Q: What does HSE06 hybrid DFT give for the complex formed by an Al-for-Sn substitution and a F-for-O substitution in rutile SnO2 (charge +1, spin 1/2, about Cs symmetry, nucleus: Sn with 6 O at 2.05 to 2.11 Å, 4.62 Å from the atom with the most spin, mean of 2 alike) (remark: the isotropic part lacks core polarization)?
A: The smallest-magnitude principal value of the ¹¹⁹Sn hyperfine tensor is 25.9 MHz, the intermediate-magnitude principal value of the ¹¹⁹Sn hyperfine tensor is 31.2 MHz and the largest-magnitude principal value of the ¹¹⁹Sn hyperfine tensor is 31.4 MHz.

Task: estimate the PBEsol on r²SCAN geometries result for Mo dissolved in IrO2 [#136] (chemical potentials bounded by the elemental phases or spontaneous vacancy formation, competing compounds not considered) (remark: the same calculation in r2SCAN missed its lab check; this route is in doubt).
Answer: activation energy for Ir-vacancy-mediated diffusion at equilibrium under Ir-rich conditions, referenced to the most stable site 6.79 eV and equilibrium activation energy for diffusion by the Ir vacancy mechanism, relative to its most stable site (O-rich limit) 4.14 eV

Q: What does r2SCAN meta-GGA give for an O atom (bonded to 2 Ga and 1 Zn; 2.58 Å from the defect) at interstitial H (charge -1; as H on metal; nearest metals Ga at 1.6 Å, Ga at 2.7 Å, Zn at 2.7 Å, Zn at 3.0 Å and Zn at 3.3 Å) in amorphous oxide with a metal composition of In:Ga:Zn = 1:2:1 (remark: such values missed their lab check; a learned potential made the glass; usually not the lowest form at this charge)?
A: The ¹⁷O NMR quadrupolar coupling parameter C_Q is 4.65 MHz and the asymmetry parameter of the nuclear quadrupole interaction is 0.50.

Task: estimate the harmonic transition-state theory on optB88-vdW//rev-vdW-DF2 result for the reaction O2* → 2 O* on Hf/N-terminated HfN(100) (remark: the same calculation in rev-vdW-DF2 missed its lab check on barriers; no saddle was found on the path).
Answer: base-10 logarithm of the forward reaction rate constant in s⁻¹ at 200 °C 13.0, base-10 logarithm of the forward reaction rate constant in s⁻¹ at 300 °C 13.1, base-10 logarithm of the forward reaction rate constant in s⁻¹ at 400 °C 13.1, log10 of the reverse rate constant in s⁻¹ at 300 °C, per site at unit coverages -15.9 and log10 of the fraction of gas-phase collisions with the surface that lead to reaction at 300 °C 0.0

Q: What does ωB97M-V/SMD//B3LYP-D4 with no outer waters give for the triply charged cation [Rh(NH2OH)(H2O)5]³⁺ in water (octahedral, singlet, ligand bound by 1 amine N, protonated at O on N; ligand, in any protonation state: hydroxylamine)?
A: The WBI of the Rh–N bond to the ligand's amino group is 0.52, the smallest Rh–O(water) Wiberg bond index (WBI) is 0.29 and the largest Wiberg index between rhodium and any aqua ligand is 0.37.

Task: estimate the DD-PBE0 on HSE06 geometries result for the complex formed by a Mg-for-Al substitution and a Si-for-Al substitution in wurtzite AlN [#186] (charge +1, spin 1/2, about C1 symmetry, nucleus: Al with 4 N at 1.86 to 1.91 Å, 1.91 Å from the atom with the most spin) (remark: the isotropic part lacks core polarization).
Answer: ²⁷Al Fermi contact coupling A_iso -26.0 MHz and ²⁷Al dipolar hyperfine coupling b (A∥ = a_iso + 2b) 1.01 MHz

Q: What does r²SCAN+rVV10 give for a shorted capacitor of polar (Pca21) HfO2 (111) between Co(0001) electrodes (6 cation planes thick, hcp Co strained to fit the film, abrupt single-domain model, polarization counted from cubic fluorite, at the interface that the polarization points toward) (remark: not checked against measurements; an electrode reconstructed)?
A: The areal density of O(film)–Co(electrode) contacts is 8.9 per nm², the smallest interatomic separation between film-side O and electrode-side Co is 1.95 Å, the average O(film)–Co(electrode) contact distance is 2.05 Å, the areal density of Hf(film)–Co(electrode) contacts is 35.7 per nm², the smallest interatomic separation between film-side Hf and electrode-side Co is 2.71 Å and the average Hf(film)–Co(electrode) contact distance is 3.19 Å.

Q: What does a mean-field microkinetic model on r²SCAN+rVV10//rev-vdW-DF2 (worse than guessing on published processes) give for thermal, non-plasma ALD of nickel films on Ni(111) from Ni(dmap)2, NH3 and H2 in sequence (doses: 10 Pa for 2 s then 100 Pa for 10 s then 100 Pa for 10 s, with 5 s purges, dmap: 1-dimethylamino-2-propoxide) (remark: this model missed its lab check; the model has no sink for the precursor's carbon, so any that stays limits growth; self-limited growth)?
A: The net Ni GPC at 300 °C is 1.3 atoms/nm² and the net Ni GPC at 400 °C is 2.1 atoms/nm².

Task: estimate the r²SCAN ΔSCF result for the nearest metal to an H on metal at an O vacancy holding two H (charge 0) in amorphous oxide with a metal composition of In:Ga:Zn = 3:2:1 (remark: not checked against measurements; a learned potential made the glass; some sites include a lasting rearrangement of the glass).
Answer: mean Ga 2p core-level binding-energy shift over 9 Ga sites (relative to the Ga mean in the defect-free film) -0.02 eV, Ga 2p binding energy minus its mean value in the defect-free film (minimum over 9 Ga sites) -0.18 eV, highest gallium 2p binding-energy shift among the 9 sites occupied by gallium, with that element's mean in the defect-free film taken as zero 0.23 eV and Ga 2p XPS BE shift variability between sites where the probed atom is Ga (1 SD, n = 9) 0.14 eV

Task: estimate the ωB97M-V with measured sublimation enthalpies and rev-vdW-DF2's formation energy of the solid result for the reaction Ni(CH2CHCH2)2(g) + 3 [Al(CH3)2Cl]2(g) + 5/2 H2(g) → NiAl(s) + 2 Al(CH2CHCH2)(CH3)2(g) + 3 Al(CH3)Cl2(g) + 5 CH4(g) (remark: this method missed its lab check).
Answer: reaction enthalpy at 298 K -1.01 eV

Task: estimate the r²SCAN on HSE06 geometries result for the complex formed by a Li-for-Ga substitution and interstitial F in alpha-GaN (charge -2, spin 1/2, about Cs symmetry, nucleus: Ga with 4 N at 1.88 to 1.97 Å, 1.88 Å from the atom with the most spin) (remark: the isotropic part lacks core polarization; in a test radical the isotropic part was over 25% off the all-electron value).
Answer: isotropic hyperfine parameter a(⁶⁹Ga) -102 MHz and ⁶⁹Ga anisotropic hyperfine parameter b (A∥ = a + 2b) 2.01 MHz

Task: estimate the DFT (PBEsol) result for the band of the Mo-C stretch of C bonded to three Mo, O and Ru (one mode per cell) at the reacting site after the step Ru(dmbd)(CO)3 → Ru(dmbd)(CO)2* + CO* (dmbd = 2,3-dimethylbutadiene) on pristine Mo(110) slab (computational cell 1.1 nm² in area) (remark: such values missed their lab check in r2SCAN+rVV10; the product may have lower forms).
Answer: harmonic vibrational wavenumber ν̃ 474 cm^-1

Task: estimate the HSE06 on r²SCAN geometries result for an O atom (bonded to 5 Zn; to 4 Zn without the defect; 3.86 Å from the defect) at an O vacancy (charge +2; the missing O was bonded to 1 In and 3 Zn; nearest metals Zn at 2.1 Å, Zn at 2.1 Å, In at 2.5 Å, Zn at 2.8 Å and In at 3.3 Å) in amorphous indium-zinc oxide (1:3 In:Zn) (remark: such values missed their lab check; a learned potential made the glass).
Answer: ¹⁷O NMR quadrupolar coupling parameter C_Q 2.60 MHz

Task: estimate the PBE0-D3(BJ)/SMD//B3LYP-D4 result for Ge(OGeH3)2(OH)–OGeH3 + H3O⁺(aq) (Ge–O acid hydrolysis, GeO2 cluster model) (with 3 extra explicit water molecules and 1 M etchant, via an associative route) (remark: this method missed its lab check; probably too high, as the hydronium must stay beside the bond).
Answer: relative Gibbs energy of TS3 (Ge-O scission, 25 °C, separated reactants = 0) 45.2 kJ/mol and relative Gibbs energy of the post-reaction complex (25 °C, separated reactants as zero) 17.0 kJ/mol

Q: What does r2SCAN meta-GGA give for a Ga atom (bonded to 4 O; 3.59 Å from the defect) at an O vacancy holding one H (charge -1; as H on metal; the missing O was bonded to 3 Ga and 1 Zn; nearest metals Ga at 1.6 Å, Ga at 1.7 Å, Ga at 2.3 Å, Zn at 2.6 Å and Ga at 3.4 Å) in amorphous Ga-Zn oxide (Ga:Zn = 5:1) (remark: not checked against measurements; a learned potential made the glass; metals trap two of the electrons; without the cell's charged background, about 0.2 eV higher per unit of positive charge; with the core hole its sign may differ)?
A: The initial-state chemical shift of the Ga 1s binding energy from its mean in the defect-free film is -0.22 eV and the ΔEB(Ga 1s, initial state) with respect to the same site in the defect-free cell is 0.01 eV.

Q: What does r2SCAN meta-GGA give for the recoil ejection of AlBr from the surface of initially adsorbate-free Al(111) slab with Br added at an areal density of 1.2 nm⁻² (outward momentum normal to the surface imparted to the entire AlBr moiety, attached via 6 Al–Al bonds with its Al lying 2.37 Å beneath the topmost atom, 0.83 nm² simulation cell, 0 K)?
A: The pre-kick average length of its Al-Al surface bonds is 2.86 Å, the r(Al–Br) within the group, before the kick is 2.37 Å, the initial net Bader charge of the group is -0.04 e, the Bader partial charge on the recoil aluminum atom before it is kicked is 0.74 e and the average net atomic charge (Bader) per Al atom bonded to it before the recoil is applied is 0.00 e.